Computed values

RhAl5 (I4/mcm) by r2SCAN -> plasma frequency 3.07 eV, rms band velocity at the Fermi level 4.50 ×10⁵ m/s, product of resistivity and mean free path 25.4 ×10⁻¹⁶ Ω m², lowest free-carrier plasma energy 2.86 eV, ωp,max 3.17 eV, resistivity–mean free path product along the best axis 24.2 ×10⁻¹⁶ Ω m²
Ni8Ga2P (Immm) by r2SCAN -> plasma frequency 3.68 eV, rms band velocity at the Fermi level 3.16 ×10⁵ m/s, product of resistivity and mean free path 13.0 ×10⁻¹⁶ Ω m², lowest free-carrier plasma energy 3.05 eV, ωp,max 4.08 eV, resistivity–mean free path product along the best axis 9.98 ×10⁻¹⁶ Ω m²
La2Co2Cu (Immm) by r2SCAN -> plasma frequency 2.32 eV, rms band velocity at the Fermi level 2.91 ×10⁵ m/s, product of resistivity and mean free path 29.8 ×10⁻¹⁶ Ω m², lowest free-carrier plasma energy 2.23 eV, ωp,max 2.42 eV, resistivity–mean free path product along the best axis 29.3 ×10⁻¹⁶ Ω m²
Rb2GdF6 (P-62m) by r2SCAN -> plasma frequency 0.70 eV, rms band velocity at the Fermi level 0.57 ×10⁵ m/s, product of resistivity and mean free path 63.8 ×10⁻¹⁶ Ω m², lowest free-carrier plasma energy 0.32 eV, ωp,max 1.12 eV, resistivity–mean free path product along the best axis 26.9 ×10⁻¹⁶ Ω m²
NdOs4Sb12 (Im-3) by r2SCAN -> plasma frequency 1.96 eV, rms band velocity at the Fermi level 2.41 ×10⁵ m/s, product of resistivity and mean free path 35.9 ×10⁻¹⁶ Ω m²
MnNi3Zn4 (Immm) by r2SCAN -> plasma frequency 4.74 eV, rms band velocity at the Fermi level 5.89 ×10⁵ m/s, product of resistivity and mean free path 14.0 ×10⁻¹⁶ Ω m², lowest free-carrier plasma energy 3.60 eV, ωp,max 5.57 eV, resistivity–mean free path product along the best axis 10.1 ×10⁻¹⁶ Ω m²
Mn2NiCuN (P4/mmm) by r2SCAN -> plasma frequency 3.26 eV, rms band velocity at the Fermi level 3.68 ×10⁵ m/s, product of resistivity and mean free path 17.9 ×10⁻¹⁶ Ω m², lowest free-carrier plasma energy 1.35 eV, ωp,max 3.88 eV, resistivity–mean free path product along the best axis 12.8 ×10⁻¹⁶ Ω m²
Y2MgAu4Al3 (P-4m2) by r2SCAN -> plasma frequency 4.83 eV, rms band velocity at the Fermi level 6.20 ×10⁵ m/s, product of resistivity and mean free path 13.7 ×10⁻¹⁶ Ω m², lowest free-carrier plasma energy 3.91 eV, ωp,max 5.22 eV, resistivity–mean free path product along the best axis 11.7 ×10⁻¹⁶ Ω m²